Relaxed structures from a DFT study of Al on Si's site next to Al on Si's site in SiC (F-43m)

They can include metastable forms and reference structures, such as a clean host or a free molecule. Learned potentials proposed many of the starting structures, and made any amorphous part.

The perfect supercell (128 C and 128 Si atoms), relaxed in HSEsol:
256
Lattice="-8.6676 8.6676 8.6676 8.6676 -8.6676 8.6676 8.6676 8.6676 -8.6676" pbc="T T T"
C 7.584 7.584 -7.584
Si 8.667 6.501 -6.501
Si 6.5 8.668 -6.5
C 7.584 5.417 -5.417
C 5.417 7.584 -5.417
Si 4.333 4.334 -4.334
Si 8.667 4.334 -4.334
Si 6.5 6.501 -4.334
Si 4.333 8.668 -4.334
C 3.25 3.25 -3.25
C 7.584 3.25 -3.25
C 11.917 3.25 -3.25
C 5.417 5.417 -3.25
C 9.751 5.417 -3.25
C 3.25 7.584 -3.25
C 7.584 7.584 -3.25
C 5.417 9.751 -3.25
C 3.25 11.918 -3.25
Si 4.333 2.167 -2.167
Si 8.667 2.167 -2.167
Si 13.001 2.167 -2.167
Si 2.166 4.334 -2.167
Si 6.5 4.334 -2.167
Si 10.834 4.334 -2.167
Si 4.333 6.501 -2.167
Si 8.667 6.501 -2.167
Si 2.166 8.668 -2.167
Si 6.5 8.668 -2.167
Si 4.333 10.835 -2.167
Si 2.166 13.001 -2.167
C 3.25 1.083 -1.083
C 7.584 1.083 -1.083
C 11.917 1.083 -1.083
C 1.083 3.25 -1.083
C 5.417 3.25 -1.083
C 9.751 3.25 -1.083
C 3.25 5.417 -1.083
C 7.584 5.417 -1.083
C 1.083 7.584 -1.083
C 5.417 7.584 -1.083
C 3.25 9.751 -1.083
C 1.083 11.918 -1.083
Si -0.001 0 0
Si 4.333 0 0
Si 8.667 0 0
Si 13.001 0 0
Si 2.166 2.167 0
Si 6.5 2.167 0
Si 10.834 2.167 0
Si -0.001 4.334 0
Si 4.333 4.334 0
Si 8.667 4.334 0
Si 2.166 6.501 0
Si 6.5 6.501 0
Si -0.001 8.668 0
Si 4.333 8.668 0
Si 2.166 10.835 0
Si -0.001 13.001 0
C 3.25 -1.083 1.084
C 7.584 -1.083 1.084
C 11.917 -1.083 1.084
C 1.083 1.083 1.084
C 5.417 1.083 1.084
C 9.751 1.083 1.084
C 14.084 1.083 1.084
C -1.084 3.25 1.084
C 3.25 3.25 1.084
C 7.584 3.25 1.084
C 11.917 3.25 1.084
C 1.083 5.417 1.084
C 5.417 5.417 1.084
C 9.751 5.417 1.084
C -1.084 7.584 1.084
C 3.25 7.584 1.084
C 7.584 7.584 1.084
C 1.083 9.751 1.084
C 5.417 9.751 1.084
C -1.084 11.918 1.084
C 3.25 11.918 1.084
C 1.083 14.085 1.084
Si 4.333 -2.167 2.167
Si 8.667 -2.167 2.167
Si 13.001 -2.167 2.167
Si 2.166 0 2.167
Si 6.5 0 2.167
Si 10.834 0 2.167
Si -0.001 2.167 2.167
Si 4.333 2.167 2.167
Si 8.667 2.167 2.167
Si 13.001 2.167 2.167
Si -2.167 4.334 2.167
Si 2.166 4.334 2.167
Si 6.5 4.334 2.167
Si 10.834 4.334 2.167
Si -0.001 6.501 2.167
Si 4.333 6.501 2.167
Si 8.667 6.501 2.167
Si -2.167 8.668 2.167
Si 2.166 8.668 2.167
Si 6.5 8.668 2.167
Si -0.001 10.835 2.167
Si 4.333 10.835 2.167
Si -2.167 13.001 2.167
Si 2.166 13.001 2.167
C 3.25 -3.25 3.251
C 7.584 -3.25 3.251
C 11.917 -3.25 3.251
C 1.083 -1.083 3.251
C 5.417 -1.083 3.251
C 9.75 -1.083 3.251
C -1.084 1.083 3.251
C 3.25 1.083 3.251
C 7.584 1.083 3.251
C 11.917 1.083 3.251
C -3.251 3.25 3.251
C 1.083 3.25 3.251
C 5.417 3.25 3.251
C 9.751 3.25 3.251
C -1.084 5.417 3.251
C 3.25 5.417 3.251
C 7.584 5.417 3.251
C -3.251 7.584 3.251
C 1.083 7.584 3.251
C 5.417 7.584 3.251
C -1.084 9.751 3.251
C 3.25 9.751 3.251
C -3.251 11.918 3.251
C 1.083 11.918 3.251
Si 4.333 -4.334 4.334
Si 8.667 -4.334 4.334
Si 2.166 -2.167 4.334
Si 6.5 -2.167 4.334
Si 10.834 -2.167 4.334
Si -0.001 0 4.334
Si 4.333 0 4.334
Si 8.667 0 4.334
Si -2.167 2.167 4.334
Si 2.166 2.167 4.334
Si 6.5 2.167 4.334
Si 10.834 2.167 4.334
Si -4.334 4.334 4.334
Si -0.001 4.334 4.334
Si 4.333 4.334 4.334
Si 8.667 4.334 4.334
Si -2.167 6.501 4.334
Si 2.166 6.501 4.334
Si 6.5 6.501 4.334
Si -4.334 8.668 4.334
Si -0.001 8.668 4.334
Si 4.333 8.668 4.334
Si -2.167 10.835 4.334
Si 2.166 10.835 4.334
C 7.584 -5.417 5.418
C 5.417 -3.25 5.418
C 9.75 -3.25 5.418
C 3.25 -1.083 5.417
C 7.584 -1.083 5.417
C 1.083 1.083 5.417
C 5.417 1.083 5.417
C 9.75 1.083 5.418
C -1.084 3.25 5.417
C 3.25 3.25 5.417
C 7.584 3.25 5.418
C -3.251 5.417 5.417
C 1.083 5.417 5.417
C 5.417 5.417 5.418
C 9.75 5.417 5.418
C -5.418 7.584 5.418
C -1.084 7.584 5.417
C 3.25 7.584 5.418
C 7.584 7.584 5.418
C -3.251 9.751 5.418
C 1.083 9.751 5.418
C 5.417 9.751 5.418
Si 8.667 -6.501 6.501
Si 6.5 -4.334 6.501
Si 4.333 -2.167 6.501
Si 8.667 -2.167 6.501
Si 2.166 0 6.501
Si 6.5 0 6.501
Si -0.001 2.167 6.501
Si 4.333 2.167 6.501
Si 8.667 2.167 6.501
Si -2.167 4.334 6.501
Si 2.166 4.334 6.501
Si 6.5 4.334 6.501
Si -4.334 6.501 6.501
Si -0.001 6.501 6.501
Si 4.333 6.501 6.501
Si 8.667 6.501 6.501
Si -6.501 8.668 6.501
Si -2.167 8.668 6.501
Si 2.166 8.668 6.501
Si 6.5 8.668 6.501
C 7.584 -7.584 7.584
C 5.417 -5.417 7.584
C 3.25 -3.25 7.584
C 7.584 -3.25 7.584
C 1.083 -1.083 7.584
C 5.417 -1.083 7.584
C -1.084 1.083 7.584
C 3.25 1.083 7.584
C 7.584 1.083 7.584
C -3.251 3.25 7.584
C 1.083 3.25 7.584
C 5.417 3.25 7.584
C -5.418 5.417 7.584
C -1.084 5.417 7.584
C 3.25 5.417 7.584
C 7.584 5.417 7.584
C -7.585 7.584 7.584
C -3.251 7.584 7.584
C 1.083 7.584 7.584
C 5.417 7.584 7.584
Si 6.5 -6.501 8.668
Si 4.333 -4.334 8.668
Si 2.166 -2.167 8.668
Si 6.5 -2.167 8.668
Si -0.001 0 8.668
Si 4.333 0 8.668
Si -2.167 2.167 8.668
Si 2.166 2.167 8.668
Si 6.5 2.167 8.668
Si -4.334 4.334 8.668
Si -0.001 4.334 8.668
Si 4.333 4.334 8.668
Si -6.501 6.501 8.668
Si -2.167 6.501 8.668
Si 2.166 6.501 8.668
Si 6.5 6.501 8.668
C 5.417 -3.25 9.751
C 3.25 -1.083 9.751
C 1.083 1.083 9.751
C 5.417 1.083 9.751
C -1.084 3.25 9.751
C 3.25 3.25 9.751
C -3.251 5.417 9.751
C 1.083 5.417 9.751
C 5.417 5.417 9.751
Si 4.333 -2.167 10.835
Si 2.166 0 10.835
Si -0.001 2.167 10.835
Si 4.333 2.167 10.835
Si -2.167 4.334 10.835
Si 2.166 4.334 10.835
C 3.25 -3.25 11.918
C 1.083 -1.083 11.918
C -1.084 1.083 11.918
C 3.25 1.083 11.918
C -3.251 3.25 11.918
C 1.083 3.25 11.918
Si 2.166 -2.167 13.002
Si -0.001 0 13.002
Si -2.168 2.167 13.002
Si 2.166 2.167 13.002
C 1.083 1.083 14.085

A periodic cell (2 Al, 128 C and 126 Si atoms, charge -1, net moment 1 μB), relaxed in HSEsol:
256
Lattice="-8.6676 8.6676 8.6676 8.6676 -8.6676 8.6676 8.6676 8.6676 -8.6676" pbc="T T T"
Si 8.646 6.502 -6.491
Si 6.478 8.647 -6.476
C 7.581 5.404 -5.399
C 5.399 7.567 -5.381
Si 4.332 4.332 -4.331
Si 8.665 4.329 -4.328
Si 6.495 6.492 -4.322
Si 4.324 8.663 -4.322
C 7.584 3.245 -3.244
C 5.414 5.409 -3.24
C 9.75 5.416 -3.248
C 3.241 7.582 -3.239
C 7.583 7.582 -3.245
C 5.414 9.751 -3.245
C 3.248 11.918 -3.248
Si 4.328 2.165 -2.164
Si 8.668 2.164 -2.164
Si 2.164 4.332 -2.164
Si 6.499 4.329 -2.162
Si 10.836 4.332 -2.168
Si 4.33 6.498 -2.163
Si 8.667 6.5 -2.166
Si 2.161 8.667 -2.162
Si 6.499 8.667 -2.167
Si 4.332 10.835 -2.166
C 3.245 1.086 -1.083
C 7.583 1.083 -1.08
C 5.415 3.248 -1.081
C 9.753 3.248 -1.082
C 3.249 5.417 -1.082
C 7.585 5.415 -1.082
C 1.08 7.583 -1.081
C 5.416 7.584 -1.082
C 3.247 9.753 -1.082
Si 4.325 0.003 0
Si 8.669 0.001 0.001
Si 13.002 -0.005 0.016
Si 2.164 2.172 0.016
Si 6.497 2.165 0.001
Si 10.842 2.164 0
Si 0.004 4.332 0.016
Si 4.335 4.336 0.002
Si 8.669 4.331 0
Si 2.168 6.503 0.002
Si 6.501 6.501 0
Si -0.003 8.665 0.001
Si 4.333 8.669 0
Si 2.163 10.837 0
Al -0.009 0.007 0.054
C 3.242 -1.077 1.085
C 7.582 -1.08 1.082
C 16.187 -1.133 1.146
C 14.034 1.02 1.146
C 1.132 1.147 1.146
C 5.414 1.085 1.084
C 9.752 1.082 1.084
C 7.584 3.247 1.082
C 11.924 3.244 1.086
C -1.021 3.3 1.146
C 3.26 3.264 1.086
C 1.096 5.428 1.086
C 5.42 5.42 1.082
C 9.753 5.414 1.083
C -1.083 7.582 1.084
C 3.252 7.588 1.082
C 7.585 7.584 1.082
C 1.079 9.752 1.082
C 5.416 9.753 1.082
C 3.246 11.921 1.083
C 1.076 14.092 1.085
Si 4.326 -2.161 2.165
Si 8.667 -2.164 2.163
Si 12.998 -2.169 2.175
Si 2.164 0.02 2.176
Si 6.497 0.003 2.165
Si 10.836 -0.003 2.171
Si 13.002 2.147 2.176
Si 0.02 2.188 2.192
Si 4.33 2.17 2.171
Si 8.669 2.164 2.165
Si -2.148 4.332 2.176
Si 2.168 4.336 2.175
Si 6.499 4.331 2.163
Si 10.84 4.328 2.165
Si 0.002 6.498 2.171
Si 4.332 6.5 2.164
Si 8.668 6.497 2.164
Si -2.165 8.665 2.165
Si 2.163 8.667 2.163
Si 6.499 8.667 2.165
Si -0.004 10.837 2.165
Si 4.329 10.837 2.164
Si -2.171 13.004 2.171
Si 2.16 13.008 2.165
C 3.246 -3.247 3.248
C 5.416 -1.079 3.247
C 9.75 3.246 3.247
C 7.584 5.411 3.242
C -3.247 7.584 3.247
C 5.414 7.582 3.243
C 3.243 9.752 3.242
C 1.078 11.918 3.247
C 11.913 -3.255 3.255
C 1.08 -1.082 3.254
C 9.748 -1.084 3.252
C -1.085 1.083 3.258
C 3.263 1.086 3.268
C 7.583 1.083 3.251
C 11.903 1.081 3.268
C -3.25 3.249 3.254
C 1.099 3.267 3.286
C 5.418 3.251 3.252
C -1.082 5.431 3.268
C 3.253 5.421 3.255
C 1.083 7.586 3.252
C -1.085 9.751 3.251
C -3.252 11.916 3.252
Si 4.33 -4.331 4.331
Si 2.162 -2.163 4.333
Si 6.499 -2.162 4.328
Si 10.832 -2.168 4.337
Si -0.003 0.002 4.334
Si 4.337 0.002 4.34
Si 8.666 0 4.336
Si -2.166 2.165 4.334
Si 2.174 2.171 4.345
Si 6.5 2.167 4.336
Si 10.829 2.165 4.34
Si -4.332 4.33 4.333
Si 0.003 4.342 4.345
Si 4.334 4.334 4.337
Si 8.667 4.328 4.328
Si -2.166 6.505 4.34
Si 2.166 6.502 4.337
Si 6.497 6.492 4.322
Si -0.001 8.668 4.336
Si 4.324 8.665 4.322
Si -2.168 10.834 4.336
Si 2.16 10.835 4.328
C 11.917 -5.418 5.416
C 9.75 -3.25 5.416
C 5.417 -3.24 5.404
C 3.25 -1.084 5.419
C 7.584 -1.084 5.418
C 1.084 1.083 5.422
C 5.422 1.083 5.424
C 9.744 1.084 5.424
C -1.085 3.253 5.422
C 3.257 3.252 5.428
C 7.583 3.251 5.418
C -3.252 5.418 5.419
C 1.084 5.425 5.428
C 5.416 5.417 5.416
C 9.749 5.407 5.404
C -1.085 7.59 5.424
C 3.249 7.584 5.416
C 7.582 7.567 5.391
C -3.252 9.752 5.418
C 1.083 9.751 5.418
C 5.399 9.75 5.391
C 3.239 11.917 5.404
Si 6.498 -4.332 6.491
Si 4.335 -2.169 6.499
Si 8.665 -2.171 6.503
Si 2.167 -0.001 6.501
Si 6.502 -0.002 6.504
Si -0.001 2.167 6.501
Si 4.338 2.167 6.506
Si 8.664 2.169 6.504
Si -2.169 4.335 6.501
Si 2.168 4.336 6.504
Si 6.501 4.338 6.503
Si 10.831 4.336 6.499
Si -4.337 6.503 6.499
Si -0.001 6.506 6.506
Si 4.334 6.502 6.504
Si 8.668 6.499 6.491
Si -2.17 8.67 6.504
Si 2.17 8.669 6.503
Si 6.484 8.652 6.464
Si 4.331 10.836 6.492
C 5.382 -5.384 7.519
C 9.751 -5.416 7.582
C 3.249 -3.25 7.584
C 7.586 -3.254 7.584
C 1.083 -1.085 7.586
C 5.419 -1.087 7.585
C -1.085 1.083 7.585
C 3.252 1.082 7.586
C 7.583 1.083 7.587
C -3.253 3.251 7.586
C 1.082 3.25 7.586
C 5.418 3.251 7.587
C 9.747 3.253 7.585
C -5.418 5.417 7.584
C -1.086 5.42 7.586
C 3.249 5.417 7.586
C 7.581 5.421 7.584
C -3.255 7.587 7.585
C 1.083 7.586 7.587
C 5.415 7.583 7.582
C 3.253 9.749 7.584
Al 6.507 -6.508 8.721
Si 4.343 -4.344 8.664
Si 2.168 -2.169 8.668
Si 6.503 -2.175 8.668
Si -0.001 -0.001 8.667
Si 4.336 -0.003 8.667
Si -2.169 2.167 8.667
Si 2.166 2.165 8.667
Si 6.501 2.169 8.669
Si -4.337 4.336 8.668
Si -0.003 4.334 8.667
Si 4.33 4.332 8.67
Si 8.663 4.342 8.668
Si -6.512 6.511 8.664
Si -2.171 6.504 8.667
Si 2.164 6.498 8.67
Si 6.495 6.503 8.684
C 5.419 1.083 9.75
C 3.247 3.247 9.749
C 1.079 5.415 9.749
C 5.423 -3.257 9.753
C 3.253 -1.086 9.751
C 1.083 1.082 9.75
C -1.086 3.251 9.75
C 7.582 3.253 9.752
C -3.255 5.421 9.751
C 5.403 5.406 9.754
C 3.238 7.571 9.754
Si 4.339 -2.173 10.832
Si 2.169 -0.002 10.832
Si -0.001 2.167 10.832
Si 4.336 2.167 10.831
Si -2.17 4.337 10.832
Si 2.166 4.334 10.832
C 3.252 -3.253 11.916
C 1.085 -1.086 11.913
C -1.085 1.083 11.913
C 3.256 1.083 11.91
C -3.254 3.253 11.913
C 1.084 3.252 11.911
C -1.085 5.424 11.91
Si 2.168 -2.17 12.999
Si 0 -0.002 12.995
Si 4.338 0 12.995
Si -2.17 2.168 12.995
Si 2.175 2.169 12.989
Si 0.002 4.343 12.989
C 3.26 -1.082 14.071
C 1.1 1.084 14.058
C -1.084 3.268 14.059
Si 0.014 2.182 15.131
Si 2.168 -0.002 15.159
C -1.085 1.084 16.089
C 1.116 -1.117 16.186

A periodic cell (2 Al, 128 C and 126 Si atoms, charge -2), relaxed in HSEsol:
256
Lattice="-8.6676 8.6676 8.6676 8.6676 -8.6676 8.6676 8.6676 8.6676 -8.6676" pbc="T T T"
C 7.583 5.403 -5.403
C 5.404 7.584 -5.405
Si 4.331 4.331 -4.331
Si 8.665 4.332 -4.33
Si 6.498 6.499 -4.337
C 11.902 3.265 -3.252
C 7.582 7.585 -3.251
C 5.418 9.75 -3.25
C 3.256 11.911 -3.252
C 7.584 3.246 -3.245
C 3.25 3.251 -3.249
C 5.416 5.416 -3.248
C 9.746 5.422 -3.249
C 3.246 7.586 -3.246
Si 4.326 2.164 -2.163
Si 8.669 2.165 -2.165
Si 2.168 4.335 -2.162
Si 6.499 4.332 -2.166
Si 10.83 4.34 -2.169
Si 4.334 6.503 -2.166
Si 8.665 6.504 -2.169
Si 2.165 8.668 -2.165
Si 6.501 8.668 -2.169
Si 4.337 10.832 -2.168
Si 2.173 12.998 -2.171
C 3.248 1.084 -1.083
C 7.584 1.082 -1.083
C 11.92 1.084 -1.083
C 1.098 3.266 -1.083
C 5.417 3.251 -1.084
C 9.751 3.251 -1.083
C 3.255 5.424 -1.084
C 7.584 5.418 -1.083
C 1.082 7.584 -1.083
C 5.419 7.586 -1.083
C 7.584 9.749 -1.083
C 3.25 9.751 -1.082
C 1.084 11.918 -1.084
Si 4.324 0.001 -0.001
Si 8.67 0 -0.001
Si 2.164 2.17 0.016
Si 6.498 2.165 -0.001
Si 10.841 2.164 -0.003
Si 0.002 4.327 0.002
Si 4.337 4.34 0.003
Si 8.668 4.332 -0.001
Si 2.168 6.5 0.002
Si 6.503 6.504 0.003
Si 4.334 8.668 0.003
Si 2.165 10.837 -0.001
Si 2.162 15.17 -0.018
C 3.249 -1.083 1.083
C 7.584 -1.081 1.082
C 11.905 -1.084 1.097
C 1.144 1.138 1.145
C 5.416 1.084 1.083
C 9.751 1.083 1.082
C 14.085 1.085 1.083
C 7.583 3.246 1.078
C -1.084 3.266 1.099
C 3.265 3.265 1.085
C 11.918 3.251 1.083
C 1.085 5.421 1.086
C 5.421 5.422 1.083
C 9.752 5.416 1.081
C -1.083 7.584 1.082
C 3.25 7.585 1.083
C 7.585 7.585 1.085
C 1.078 9.751 1.079
C 5.417 9.751 1.085
C -1.084 11.918 1.084
C 3.249 11.919 1.081
C 1.082 14.086 1.083
Si 4.328 -2.163 2.162
Si 8.666 -2.165 2.166
Si 2.168 0.017 2.168
Si 6.498 0.001 2.166
Si 10.833 -0.002 2.17
Si 15.168 -0.015 2.159
Si 0.015 2.17 2.165
Si 4.333 2.17 2.17
Si 8.668 2.164 2.163
Si 13.009 2.161 2.159
Si -2.163 4.335 2.169
Si 2.17 4.336 2.171
Si 6.503 4.332 2.164
Si 10.837 4.331 2.164
Si 0.001 6.5 2.169
Si 4.338 6.505 2.173
Si 8.67 6.499 2.17
Si -2.165 8.668 2.165
Si 2.162 8.67 2.162
Si 6.501 8.668 2.177
Si -0.001 10.837 2.165
Si 4.33 10.838 2.168
Si -2.171 12.998 2.173
Si 2.162 13.007 2.162
Si -0.019 15.17 2.163
C 3.247 -3.247 3.248
C 7.584 -3.244 3.245
C 1.082 -1.083 3.249
C -1.084 1.084 3.248
C 9.752 3.243 3.244
C 7.584 5.403 3.237
C -3.247 7.586 3.247
C 3.234 9.751 3.235
C 1.081 11.919 3.249
C 11.913 -3.254 3.255
C 5.417 -1.083 3.25
C 9.747 -1.082 3.254
C 3.266 1.083 3.267
C 7.583 1.083 3.25
C 11.917 1.084 3.251
C -3.25 3.251 3.25
C 1.085 3.265 3.266
C 5.419 3.252 3.252
C -1.084 5.424 3.256
C 3.253 5.421 3.253
C 1.083 7.585 3.251
C 5.417 7.584 3.252
C -1.083 9.751 3.251
C -3.252 11.911 3.257
Si 8.662 -4.332 4.333
Si 2.161 -2.163 4.328
Si 6.499 -2.168 4.333
Si 10.832 -2.168 4.336
Si -0.001 0.001 4.325
Si 4.338 0.002 4.339
Si 8.665 0 4.336
Si 12.998 -0.002 4.335
Si -2.164 2.164 4.327
Si 2.17 2.17 4.333
Si 6.501 2.17 4.336
Si 10.837 2.166 4.331
Si -4.332 4.331 4.331
Si 0.002 4.34 4.338
Si 4.338 4.34 4.339
Si 8.671 4.33 4.328
Si -2.167 6.503 4.335
Si 2.172 6.505 4.339
Si 6.519 6.503 4.338
Si 10.836 6.497 4.332
Si 0.002 8.668 4.335
Si 4.332 8.685 4.333
Si 8.667 8.653 4.342
Si -2.168 10.832 4.338
Si 2.167 10.838 4.331
Si 6.484 10.838 4.336
Si 4.329 13.003 4.33
C 7.584 -5.402 5.402
C 5.414 -3.247 5.415
C 9.751 -3.248 5.417
C 3.25 -1.083 5.418
C 7.583 -1.083 5.419
C 1.083 1.084 5.416
C 5.422 1.083 5.423
C 9.75 1.084 5.418
C -1.084 3.251 5.417
C 3.251 3.252 5.42
C 7.584 3.25 5.417
C -3.249 5.416 5.416
C 1.082 5.422 5.422
C 5.417 5.418 5.418
C 9.765 5.39 5.403
C 7.638 7.529 5.366
C -5.406 7.584 5.404
C -1.084 7.586 5.419
C 3.251 7.584 5.418
C -3.251 9.75 5.419
C 1.084 9.751 5.418
C 5.355 9.805 5.356
Si 8.652 -6.496 6.516
Si 6.498 -4.34 6.499
Si 4.332 -2.168 6.499
Si 8.666 -2.171 6.502
Si 2.165 0.001 6.498
Si 6.502 0 6.503
Si -0.002 2.165 6.499
Si 4.335 2.17 6.502
Si 8.667 2.171 6.501
Si -2.167 4.332 6.5
Si 2.163 4.332 6.503
Si 6.503 4.344 6.504
Si -4.338 6.499 6.498
Si 0.002 6.504 6.503
Si 4.338 6.503 6.52
Si 8.683 6.498 6.485
Si -2.17 8.668 6.502
Si 2.176 8.668 6.502
Al 6.503 8.679 6.504
Si 4.335 10.838 6.485
C 9.802 7.529 7.53
C 7.584 -7.474 7.584
C 5.402 -5.402 7.584
C 7.584 -3.251 7.584
C 3.244 -3.244 7.585
C 1.081 -1.081 7.584
C 5.418 -1.084 7.584
C 3.249 1.083 7.584
C 7.584 1.084 7.584
C -3.246 3.246 7.585
C 1.078 3.246 7.584
C 5.416 3.25 7.585
C -5.404 5.403 7.584
C -1.084 5.418 7.584
C 3.236 5.403 7.585
C 7.584 5.417 7.584
C 5.366 7.529 7.638
C -3.252 7.585 7.583
C 1.084 7.585 7.586
Al 8.664 -8.656 8.665
Si 6.516 -6.496 8.652
Si 4.332 -4.332 8.663
Si 2.165 -2.165 8.667
Si 6.501 -2.171 8.667
Si -0.001 0 8.67
Si 4.335 0 8.666
Si 8.665 0 8.666
Si -2.166 2.165 8.67
Si 2.162 2.164 8.669
Si 6.5 2.171 8.668
Si -4.331 4.332 8.665
Si -0.001 4.332 8.669
Si 4.327 4.33 8.672
Si 8.664 4.344 8.665
Si -2.17 6.504 8.665
Si 2.17 6.499 8.67
Si 6.484 6.498 8.684
Si 4.341 8.653 8.668
C 3.254 -1.082 9.747
C -3.25 5.422 9.747
C 5.416 -3.248 9.752
C 1.082 1.083 9.752
C 5.417 1.084 9.751
C 3.243 3.243 9.753
C -1.084 3.251 9.751
C 1.081 5.416 9.752
C 5.403 5.39 9.765
C 7.53 7.529 9.802
Si 4.335 -2.168 10.833
Si 2.169 -0.002 10.834
Si -0.004 2.164 10.842
Si 4.331 2.166 10.837
Si -2.17 4.34 10.831
Si 2.164 4.331 10.837
Si 4.332 6.497 10.836
C 3.254 -3.254 11.914
C 1.096 -1.084 11.906
C -1.084 1.084 11.92
C 3.25 1.084 11.918
C -3.252 3.265 11.903
C 1.082 3.251 11.918
Si 4.334 -0.002 12.999
Si 2.159 2.161 13.009
C 1.082 1.085 14.086
Si 2.159 -0.015 15.168
